formula & system & functional & remark & result \\
\hline
unsupported 12-cation-layer (011) slab cleaved from ferroelectric o-Hf0.5Zr0.5O2 (Pca21) & polar axis c, Hf and Zr in alternate planes, bare, faces named by its polarization as cut & r²SCAN+rVV10 & not checked against measurements; the film left that phase as it relaxed, and what it became depends on the search & mean bond length in cation layer 1 (counted from the polarization's positive face) 2.110 Å; mean bond length in cation layer 2 (counted from the polarization's positive face) 2.136 Å; mean bond length in cation layer 3 (counted from the polarization's positive face) 2.115 Å; mean bond length in cation layer 4 (counted from the polarization's positive face) 2.126 Å; mean bond length in cation layer 5 (counted from the polarization's positive face) 2.120 Å; mean bond length in cation layer 6 (counted from the polarization's positive face) 2.123 Å \\
unsupported 8-cation-layer (011) slab cleaved from ferroelectric o-HfO2 (Pca21) & polar axis c, 1×2 cell, with 1 × (OH⁻ added on the positive face and H⁺ added on the negative face) per 74 Å² cell & r²SCAN+rVV10 & not checked against measurements & mean bond length in cation layer 1 (counted from the polarization's positive face) 2.072 Å; mean bond length in cation layer 2 (counted from the polarization's positive face) 2.135 Å; mean bond length in cation layer 3 (counted from the polarization's positive face) 2.124 Å; mean bond length in cation layer 4 (counted from the polarization's positive face) 2.128 Å; mean bond length in cation layer 5 (counted from the polarization's positive face) 2.125 Å; mean bond length in cation layer 6 (counted from the polarization's positive face) 2.126 Å \\
a free-standing (001) film of 10 cation layers cut from anatase (I41/amd) TiO2 & bare & r²SCAN+rVV10 & not checked against measurements & mean bond length in cation layer 1 (counted from the surface, mean of both faces) 1.879 Å; mean bond length in cation layer 2 (counted from the surface, mean of both faces) 1.943 Å; mean bond length in cation layer 3 (counted from the surface, mean of both faces) 1.945 Å; mean bond length in cation layer 4 (counted from the surface, mean of both faces) 1.944 Å; mean bond length in cation layer 5 (counted from the surface, mean of both faces) 1.944 Å \\
M-phase (P21/c) ZrO2 (001) film with 4 layers of metal ions and vacuum on both sides & bare & r²SCAN+rVV10 & not checked against measurements & mean bond length in cation layer 1 (counted from the surface, mean of both faces) 2.062 Å; mean bond length in cation layer 2 (counted from the surface, mean of both faces) 2.119 Å \\